Calculated properties

Compound	Space group	System	Functional	Remark	Result
ScIn(BO3)2	#148	In vacancy	r2SCAN with HSE06 band edges	further charges may be stable	PL FWHM (300 K, electron capture, initial charge -2) 0.85 eV
SbAsTeSe2	R3m	N on Te's site	r2SCAN+rVV10 with HSE06 band edges	-	ε(0/−) − Ev 0.00 eV; Ec − ε(0/−) 0.48 eV